First-principles data

crystal  space group  theory  largest principal Born effective charge of Ta [e]
AlTa2O6  P42/mnm  derived from Berry phases for the Born charges (r2SCAN)  7.03